Ru in place of one Ta atom 4.2 Å below the Si-terminated TaSi2(10-12) surface | rev-vdW-DF2 (remark: this method missed its lab check on pure metals) | E_f(Ru_Ta) with respect to solid Ru and Ta 0.72 eV
a-Si₃N₄ slab terminated by NH₂ (4.3 nm⁻²) and NH (4.3 nm⁻²), reaction Mo(CO)6 → Mo(CO)5* + CO at a full inhibitor layer of pivalic acid (bound by tBuCOOH + NH2* → C5H9O2* + NH3; 3.4 per nm²), less one molecule per cell,, in-plane cell area 1.16 nm² | ωB97M-V//r2SCAN+rVV10 (remark: not checked against measurements; its edge-sharing tetrahedra may be unusually reactive; one patch of a glass that a learned potential made; the slab has a lower form) | apparent activation energy relative to the separated reactants 0.90 eV | activation barrier from the adsorbed state 1.56 eV | change in transition-state energy due to the inhibitor (inhibited − uninhibited, most favorable site on each) 0.33 eV | reaction energy with the products still adsorbed, referenced to the separated reactants 0.17 eV | reaction energy from the separated reactants to the separated products 0.18 eV
aqueous oxidation of the Si-Si bond of SiH(GeH3)(SiH3)-SiH3 (a cluster model of SiGe) by HO2⁻, 1 M etchant, +3 explicit H2O, multi-step oxidation | LC-ωPBE-D3(BJ)/SMD//B3LYP-D4 (remark: this method missed its lab check; the change with temperature is unreliable) | log10 k (Eyring, per bond, k in s⁻¹, 80 °C, 1 M etchant) 0.9
layer of N,N'-dimethylacetamidinate adsorbed on Ni(111), 1.32 nm² cell, Me-amd: N,N'-dimethylacetamidinate | RPBE//rev-vdW-DF2 (remark: not checked against measurements) | Ē_f per adsorbate (θ = 0.8 nm⁻², zero of energy: CH₄(g), NH₃(g), H₂(g)) 5.39 eV | Ē_f per adsorbate (θ = 1.5 nm⁻², zero of energy: CH₄(g), NH₃(g), H₂(g)) 5.54 eV | Ē_f per adsorbate (θ = 2.3 nm⁻², zero of energy: CH₄(g), NH₃(g), H₂(g)) 5.64 eV | Ē_f per adsorbate (θ = 3.0 nm⁻², zero of energy: CH₄(g), NH₃(g), H₂(g)) 5.68 eV | Ē_f per adsorbate (θ = 3.8 nm⁻², zero of energy: CH₄(g), NH₃(g), H₂(g)) 6.25 eV
CH₃C(O)OOH + GeF₂(SiH₃)₂ reaction yielding CH₃COOH + GeF₂(SiH₃)(OSiH₃) in water, purely implicit solvation in pure water, undissociated molecules at 1 M | PBE0-D3(BJ)/SMD//B3LYP-D4 (remark: checked against only a few measurements) | ΔG_rxn at 25 °C -428.8 kJ/mol
gaseous FeS, name: iron monosulfide | ωB97M-V//ωB97X-D3(BJ) (remark: not checked against measurements) | IP_vert 8.17 eV | electron affinity (vertical) 1.65 eV
Si(001)-(2×1):Cl surface, apart from the reacting sites, reaction GeH3CH3(g) → GeH2CH3* + H* (dissociative adsorption) at the two atoms of one dimer (bare Si and bare Si), in-plane supercell area 2.36 nm² | transition-state theory on HSE06-D3(BJ)//r2SCAN+rVV10 with a CCSD(T) cluster correction (remark: r2SCAN+rVV10 missed its lab check on barriers) | base-10 logarithm of the rate constant (s⁻¹) at 800 °C, with the adsorbed state as the initial state 11.1 | base-10 logarithm of the rate constant (s⁻¹) at 1000 °C, with the adsorbed state as the initial state 11.3
OsAl [Pm-3m], C migration by the interstitial mechanism | r2SCAN+rVV10 on rescaled r2SCAN geometries (remark: not checked against measurements) | migration barrier for 3D diffusion without ZPE correction 1.82 eV | 3D diffusion barrier with r2SCAN zero-point correction 1.80 eV
PCH₃* on Cu(111) | optB88-vdW//rev-vdW-DF2 (remark: the same calculation in rev-vdW-DF2 missed its lab check) | formation energy (gas-phase references: CH₄, PH₃, H₂) -0.25 eV
monoclinic HfO₂ [P2₁/c, No. 14], silver replacing hafnium (Ag_Hf), total spin moment of 1 μB in the 0 charge state and 0 μB in the -1 charge state | HISS (remark: one charge is never the lowest (negative U); the host also self-traps holes; from an extrapolated curve; such barriers missed their lab check, and real ones can be far lower) | ΔE_b for hole capture, q = -1 (classical, from potential energy curves along the configuration coordinate) 0.01 eV
gas-phase ion-pair formation e⁻ + SnH3(SiMe3) → SnH2(SiMe3)⁺ + H⁻ + e⁻ | PBE0-D3(BJ)//ωB97X-D3(BJ) (remark: not checked against measurements) | 0 K thermochemical threshold energy 9.04 eV
Cu substitution for Mo at the (112)[11̄0] symmetric tilt GB in C11b-type MoSi₂, solute coverage of one atom per 0.82 nm² | DFT-r2SCAN (remark: not checked against measurements) | impurity segregation energy at the most favourable site with respect to a substitutional lattice site in bulk MoSi₂ (negative = exothermic) -0.65 eV